First-principles data

NbRu3Ga2 in P4/mmm
functional: r2SCAN
optical absorption per unit volume of a small spherical particle in water between 400 and 700 nm: 8.1 μm²/μm³
optical absorption per unit volume of a small spherical particle in water between 700 and 1350 nm: 4.5 μm²/μm³

Li2 Si1 Sr1 Te4 in I4̄2m, #121
functional: r2SCAN+rVV10 shifted to the HSE06 gap
refractive index at 589 nm (E ⊥ c): 2.81
RI at 589 nm (along c): 2.71

Br6 Cl1 S1 Ti3 in P3m1, #156
functional: r2SCAN+U+rVV10
electron eff. mass (ab plane): 4.9 m_e

Ba3 Mg7 Zn2 in R3̄m, #166
functional: r2SCAN
ω_p: 2.99 eV
v_F,rms: 3.88 ×10⁵ m/s
ρ_0λ product: 23.1 ×10⁻¹⁶ Ω m²
ħω_p,min: 2.87 eV
largest principal plasma frequency: 3.05 eV
ρλ product along the best axis: 21.7 ×10⁻¹⁶ Ω m²